Computed values

crystal & space group & case & theory & result \\
\hline
CaGd$_{2}$NiO$_{5}$ & Immm, #71 & - & PBEsol+DMFT & largest lasting moment of a d shell in the paramagnet 1.818 μB; largest instantaneous moment of a d shell 1.876 μB \\
Ta$_{2}$CoAl$_{3}$ & R$\bar{3}$m, #166 & - & PBEsol+DMFT & largest lasting moment of a d shell in the paramagnet 0.252 μB; largest instantaneous moment of a d shell 1.402 μB; mass enhancement of the quasiparticles 1.194 \\
MnFePtCo & Imm2, #44 & -3.6% uniaxial strain along [100] & PBEsol+DMFT & largest lasting moment of a d shell in the paramagnet 2.636 μB; largest instantaneous moment of a d shell 3.102 μB \\
Fe$_{4}$CoPd$_{2}$Ni & I4/mmm, #139 & - & PBEsol+DMFT & largest lasting moment of a d shell in the paramagnet 2.382 μB; largest instantaneous moment of a d shell 2.674 μB \\
MnFe$_{8}$Pd$_{3}$ & Pmmm, #47 & - & PBEsol+DMFT & largest lasting moment of a d shell in the paramagnet 3.585 μB; largest instantaneous moment of a d shell 3.737 μB \\
Sr2CoAl2O6 & C2/m & - & PBEsol+DMFT & largest lasting moment of a d shell in the paramagnet 2.877 μB; largest instantaneous moment of a d shell 2.900 μB \\
V2ZnO & Cmcm & on the lattice of Ti2ZnO & PBEsol+DMFT & largest lasting moment of a d shell in the paramagnet 0.754 μB; largest instantaneous moment of a d shell 2.154 μB; mass enhancement of the quasiparticles 2.010 \\
MnFeCo$_{3}$Ni$_{3}$ & Cccm, #66 & - & PBEsol+DMFT & largest lasting moment of a d shell in the paramagnet 2.895 μB; largest instantaneous moment of a d shell 3.239 μB \\
PbNiC$_{2}$O$_{6}$ & R$\bar{3}$m, #166 & at 5 GPa & PBEsol+DMFT & largest lasting moment of a d shell in the paramagnet 1.852 μB; largest instantaneous moment of a d shell 1.891 μB \\
Fe$_{3}$Ni$_{2}$ & P4/mmm, #123 & +0.8% uniaxial strain along [100] & PBEsol+DMFT & largest lasting moment of a d shell in the paramagnet 2.249 μB; largest instantaneous moment of a d shell 2.596 μB \\
Cs2NaVClF5 & I4mm & - & PBEsol+DMFT & largest lasting moment of a d shell in the paramagnet 1.969 μB; largest instantaneous moment of a d shell 2.096 μB \\
VRuCoGa & P4mm, #99 & - & PBEsol+DMFT & largest lasting moment of a d shell in the paramagnet 0.479 μB; largest instantaneous moment of a d shell 1.822 μB; mass enhancement of the quasiparticles 1.571 \\